We ran RPBE on rescaled PBEsol geometries on cleavage along a (110) plane doped with Sn at Fe sites in iron (Fe) in Im3̄m, cubic (4.55 Sn atoms/nm² (1 per 4 primitive surface cells), charge-neutral supercell, cleaved between atomic layers 1.97 Å apart) (remark: not checked against measurements) and found that its relaxed W_sep (total for the two surfaces) is 2.94 J m-2.
When the reaction [C2H5O]* + Mo(NtBu)2(NMe2)2 → NMe2* + [C2H5O]Mo(NtBu)2(NMe2) (Mo(NtBu)2(NMe2)2 = bis(tert-butylimido)bis(dimethylamido)molybdenum) at a full inhibitor layer of ethanol (bound by EtOH → C2H5O* + ½ H2; 5.9 per nm²), less one molecule per cell, on clean (110) surface of molybdenum (10 Pa gas pressure, 1.54 nm² cell) is calculated with transition-state theory on rev-vdW-DF2//r2SCAN+rVV10 (remark: not checked against measurements; a lower path may exist; an unconfirmed saddle; the reference layer relaxed to a lower form; with estimated vibrations), the lg(k/s⁻¹) for the reaction starting from the adsorbed state, 250 °C is -16.9.
We ran RPBE at r2SCAN's lattice on the indium vacancy paired with a substitutional silicon impurity at the indium site in indium phosphide (InP) (charge -2, Cs symmetry, local vibrational mode: the 2nd highest of 6 found about its light atoms) (remark: further local modes may be missing) and found that its harmonic mode frequency ω (64-site supercell, Brillouin zone sampled at one point) is 397 1/cm.
When a surface N atom (bonded to 2 Si, and to Al of the adsorbate; 1.4 Å below the adsorbate-free surface's top heavy atom) beside the adsorbed product of the step N-AlMe2* + NH3 → N-AlMe(NH2)* + CH4 (earlier: AlMe3 monomer binds at N-H and loses Me as CH4) on β-Si₃N₄(0001) surface with 6.0 NH₂ and 6.0 NH groups per nm² (0.67 nm⁻² coverage) is calculated with r2SCAN on r2SCAN+rVV10 geometries (remark: the product may have lower forms), the N Bader charge (ground state) is -2.32 e and the final-state Bader charge of N, including the core-hole charge is -1.72 e.
When the reaction O-AlMe(OiPr)* + O3 → O-Al(OiPr)(OOOMe)* (oxidant's insertion; following O-H* + AlMe2(OiPr) → O-AlMe(OiPr)* + CH4; the grafted Al is bonded to one O and one OH of the surface) on α-cristobalite SiO₂(101) with single silanols (one OH per surface Si) at 4.9 per nm² (periodic surface cell, 1.63 nm²) is calculated with rev-vdW-DF2//r2SCAN+rVV10 (remark: not checked against measurements; a barrierless path may exist; a lower path may exist; one determinant describes ozone poorly), the surface reaction barrier from the adsorbed reactant, E_act is 0.05 eV, the transition-state energy relative to the separated reactants is -0.18 eV, the reverse activation barrier Ea(rev) is 3.01 eV and the overall reaction barrier, maximum energy rise from any state to a subsequent state is 0.05 eV.
When the reaction WOCl4* + Si* → WOCl3* + SiCl* on Si-terminated tetragonal WSi2(112) is calculated with RPBE//rev-vdW-DF2 (remark: this method puts whole depositions too far uphill; the surface itself rearranges), the ΔE of reaction with adsorbates at infinite separation is -0.45 eV.
When a Ga atom (bonded to 4 O; 3.43 Å from the defect) (the higher in shift of 2 such) at an O vacancy holding one H (charge -1; as H on metal; the missing O was bonded to 4 Ga; nearest metals Ga at 1.2 Å, Ga at 1.5 Å, Ga at 3.2 Å, Ga at 3.4 Å and Ga at 3.4 Å) in amorphous Ga₂O₃ (a-Ga₂O₃) is calculated with DFT (r2SCAN) (remark: not checked against measurements; a learned potential made the glass; metals trap two of the electrons, and in HSE06 such forms are almost never as stable as charge +1; without the cell's charged background, about 0.2 eV higher per unit of positive charge; with the core hole its sign may differ), the Ga 1s BE shift (initial state only) vs. mean Ga BE of the defect-free film is 0.35 eV and the initial-state chemical shift of the Ga 1s XPS binding energy from the same atom's defect-free value is 0.09 eV.
We ran r2SCAN-D4//ωB97X-D3(BJ) on the gas-phase reaction e + SiF₃(NiPr₂) → SiF₂(NiPr₂) + F⁺ + 2e (remark: not checked against measurements) and found that its thermochemical threshold at 0 K is 24.35 eV.
When a substitutional carbon impurity at the oxygen site in ferroelectric orthorhombic hafnia (charge +3, spin 1/2, on the O site with 4 Hf at a mean 2.18 Å, about C1 symmetry, nucleus: Hf with 7 O at 2.02 to 2.28 Å, 3.21 Å from the atom with the most spin) is calculated with DD-PBE0 on HSE06 geometries (remark: the electron may be partly the host's own; the isotropic part lacks core polarization), the isotropic hyperfine coupling constant of ¹⁷⁷Hf is 30.5 MHz and the dipolar ¹⁷⁷Hf hyperfine coupling constant T (A∥ = a_iso + 2T) is 1.93 MHz.
We ran hybrid DFT (HSE06) on a C dangling bond (backed by three Si) near the interface of SiO2 on the polar faces of 4H-SiC (0.8 Å into the 4H-SiC from interface 2, the C face, (000-1), of 4H-SiC against SiO2, total charge +1, reaction: among the atoms of C-H + H in a bond of the channel, a step that breaks C-H and Si-H and forms C-H and C-Si) (remark: one path at one site in one model; a more direct path may be much lower; the reactants have a lower arrangement; this method missed its lab check) and found that its energy barrier from the initial state to the transition state is 0.70 eV.
We ran hybrid DFT (HSE06) on TlMgY in P6̄2m, hexagonal (r2SCAN-optimized geometry) and found that its mean Fermi velocity vF is 5.52 ×10⁵ m/s.
We ran r2SCAN ΔSCF on an O atom (of a hydroxyl; neighbours Ga at 1.97 Å (which has 5 O), Zn at 2.10 Å (4 O), Zn at 2.21 Å (4 O); H at 0.971 Å; 0.97 Å from the defect) at interstitial H (charge +1; as a hydroxyl; nearest metals Ga at 2.3 Å, Zn at 2.4 Å, Zn at 2.5 Å, Zn at 2.6 Å and In at 3.1 Å) in non-crystalline In–Ga–Zn oxide with [In]:[Ga]:[Zn] = 1:1:2 (remark: a learned potential made the glass; without the cell's charged background, about 0.2 eV higher per unit of positive charge) and found that its XPS chemical shift ΔEb of the O 1s level relative to its mean in the defect-free film is 2.09 eV.
When SrTiO₃ perovskite with 2 Ga on Ti sites and 1 oxygen vacancy per 4 f.u. (lowest arrangement found, stress-free, space group Amm2, pseudocubic axes a ≤ b ≤ c) is calculated with r2SCAN+rVV10 (remark: not checked against measurements; omits the quantum motion that keeps real SrTiO3 non-polar; includes local shifts around the defects), the average Ti polar off-centering along a is 0.000 Å, the average polar displacement of Ti along b is 0.000 Å, the average Ti polar off-centering along c is 0.064 Å and the ionic contribution to the polarization based on formal charges is 5.4 μC cm⁻².
We ran DFT (r2SCAN) on interstitial silicon in osmium monosilicide (OsSi) in Pm3̄m, cubic (remark: a host atom left its site as it relaxed) and found that its Ω_rel (supercell size: 216 sites) is 25.5 Å³ and its shortest defect–Si distance is 2.14 Å.
We ran r2SCAN+rVV10 on lutetium-doped wurtzite GaN (41.7% of cation sites) (unstressed, disorder represented by a single Ga₂₈Lu₂₀N₄₈ quasirandom cell) and found that its mean in-plane Born effective charge of Ga (plane normal to c) is 2.75 e, its average Born effective charge of Ga along the c axis is 2.82 e, its mean in-plane Born effective charge of Lu (plane normal to c) is 2.83 e, its average Born effective charge of Lu along the c axis is 3.15 e, its mean in-plane Born effective charge of N (plane normal to c) is -2.78 e and its average Born effective charge of N along the c axis is -2.96 e.
When dissociative electron attachment to gas-phase InFBr yielding InBr⁻ + F is calculated with ωB97M-V//ωB97X-D3(BJ) (remark: not checked against measurements), the thermochemical threshold at 0 K is 2.24 eV.
We ran rev-vdW-DF2 on a bilayer of WSSe (S-W-Se from the bottom) on MoSSe (Se-Mo-S from the bottom) in AbA CaC stacking (stacking sequence read from the bottom up, capital letters denote anions, lattice-matched by strain) (remark: not checked against measurements) and found that its ΔV (top vacuum − bottom vacuum) is 92.7 mV, its rigid-layer shear mode frequency is 18.8 1/cm and its rigid-layer compressional mode frequency is 31.1 1/cm.
We ran HSE06 ΔSCF on r2SCAN+rVV10 geometries on a C atom (bonded to 3 H and C; one of 2 alike) of gaseous isopropanol (iPrOH) (free gas-phase molecule) and found that its C 1s CEBE (vs. vacuum, calibrated to one measured line) is 290.57 eV and its C 1s XPS peak shift in binding energy, referenced to C with 4 bonded H neighbours in CH₄ vapour is -0.27 eV.
When C₂H₄(a) → CH₂CH(a) + H(a) on the Cu(111) facet is calculated with optB88-vdW//rev-vdW-DF2 (remark: the same calculation in rev-vdW-DF2 missed its lab check), the activation barrier relative to the adsorbed reactant is 1.51 eV and the transition-state energy relative to the gas-phase reactant is 1.08 eV.
When the reaction Sn (adatom) + Ga (top layer) → Sn (top layer) + Ga (adatom) (an adatom's exchange into the top layer) on unpassivated clean GaSb(110) surface (periodic surface cell, 1.58 nm²) is calculated with HSE06-D3(BJ)//r2SCAN+rVV10 (remark: not checked against measurements), the reaction energy (ΔE_rxn) is -0.13 eV.
When an O atom (bonded to 1 In and 3 Zn; to 1 In and 4 Zn without the defect; 3.29 Å from the defect) at an O vacancy holding two H (charge 0; as two H on metals; the missing O was bonded to 1 In and 3 Zn; nearest metals Zn at 1.9 Å, Zn at 2.1 Å, Zn at 2.2 Å, In at 2.3 Å and Zn at 3.0 Å) in amorphous In-Zn-O with In:Zn = 1:3 is calculated with HSE06 on r2SCAN geometries (remark: such values missed their lab check; a learned potential made the glass), the C_Q(¹⁷O) is 1.96 MHz.
When gaseous CBr2⁺ (doublet, cation of: dibromomethylene) is calculated with ωB97X-D3(BJ), the net Hirshfeld charge on the C atom is 0.11 e, the Hirshfeld charge q(Br) per atom is 0.44 e, the spin population (Hirshfeld) of the carbon atom is 0.62 and the unpaired spin population on each bromine from Hirshfeld analysis is 0.19.
We ran RPBE//PBE0-D3(BJ) on the gas-phase reaction Mo(N(CH3)2)4 → Mo(CH3NCH2)(N(CH3)2)2 + HN(CH3)2 (remark: not checked against measurements) and found that its ΔH_298K of reaction is 95.3 kJ/mol.
When RhH(CO) adsorbed on the Rh(111) surface is calculated with RPBE//rev-vdW-DF2 (remark: the same calculation in rev-vdW-DF2 missed its lab check), the formation energy taking Rh(s), CH₄(g), H₂O(g) and H₂(g) as the reference states is 2.05 eV.
When monoclinic (P21/c) ZrO2 with Al on 6.25% of the cation sites and compensating vacancies on 1.56% of the O sites (clamped to the polar phase's (001) plane at -1% biaxial strain, in its own lowest orientation, one quasi-random Zr30Al2O63 cell) is calculated with r2SCAN+rVV10, the Al effective coordination number is 5.2, the average bond length of Al is 1.918 Å, the Zr effective coordination number is 6.5, the average bond length of Zr is 2.125 Å, the O effective coordination number is 3.3 and the average bond length of O is 2.111 Å.
When the reaction CH3CH2CH2* → CH3CH2CH* + H* on Si-terminated TiSi(210) (axes b < c < a) is calculated with harmonic transition-state theory on optB88-vdW//rev-vdW-DF2 (remark: the same calculation in rev-vdW-DF2 missed its lab check on barriers; the barrier may be too low, as DFT didn't follow the whole path), the lg(k_fwd/s⁻¹) at 200 °C is 6.6, the lg(k_fwd/s⁻¹) at 300 °C is 7.7, the lg(k_fwd/s⁻¹) at 400 °C is 8.5 and the log10 of the reverse rate constant in s⁻¹ at 300 °C, per site at unit coverages is 4.9.
We ran LAK on r2SCAN geometries on an O atom (bonded to 2 In and 1 Ga; 3.47 Å from the defect) at an O vacancy holding one H (charge -1; as H on metal; the missing O was bonded to 2 In and 2 Zn; nearest metals Zn at 1.9 Å, In at 2.0 Å, In at 2.5 Å, Zn at 2.8 Å and In at 3.5 Å) in non-crystalline InGaZnO₄ formed by cooling at 270 kelvin per picosecond (remark: such values missed their lab check; a learned potential made the glass; metals trap two of the electrons, and in HSE06 such forms are almost never as stable as charge +1; includes a lasting rearrangement of the glass) and found that its C_Q(¹⁷O) is 5.23 MHz.
We ran DFT (r2SCAN) on hcp Ca in P63/mmc (remark: not checked against measurements) and found that its area fraction of open FS sheets is 53 % and its closed electron pocket share of the Fermi surface area is 47 %.
When an O atom (bonded to 4 In; 2.38 Å from the defect) at an O vacancy (charge +2; the missing O was bonded to 4 In; nearest metals In at 2.3 Å, In at 2.3 Å, In at 2.5 Å, In at 3.0 Å and In at 3.2 Å) in amorphous In-Ga oxide (In:Ga = 3:1) is calculated with DFT (r2SCAN) (remark: such values missed their lab check; a learned potential made the glass; includes a lasting rearrangement of the glass), the C_Q(¹⁷O) is 2.92 MHz and the EFG tensor asymmetry is 0.53.
We ran r2SCAN+rVV10 on CF₄ adsorbed at the fluorinated (0001) face of α-Al₂O₃, 15.3 bridging F per square nanometre (coverage 0.73 × 10¹⁴ cm⁻², molecular state) and found that its deformation energy of the surface is 0.00 eV, its E(adsorbate in adsorbed geometry) − E(relaxed free adsorbate) is 0.00 eV, its interaction term of the adsorption energy, with adsorbate and surface in their deformed geometries is -0.21 eV, its non-local van der Waals contribution to the adsorption energy is -0.15 eV, its ΔE_ZPE on adsorption is 0.01 eV and its highest harmonic wavenumber of the adsorbate is 1239 1/cm.
When anatase TiO₂:Al (2 Al replacing Ti, 1 O vacancy, 8-formula-unit cell) (lowest-energy configuration found, zero stress) is calculated with DFT (LDA) (remark: the same calculation in r2SCAN+rVV10 missed its lab check; a lower form of the rutile cell exists; the anatase cell is partly reconstructed; a lower form of the anatase cell exists; these methods wrongly put other TiO2 phases below rutile), the relative phase energy E − E(rutile) is -59.2 meV per formula unit.
We ran r2SCAN-D4//ωB97X-D3(BJ) on the gas-phase ion-pair formation e⁻ + ZnMe(StBu) → Zn(StBu)⁺ + CH3⁻ + e⁻ (remark: not checked against measurements) and found that its thermochemical threshold at 0 K is 10.62 eV.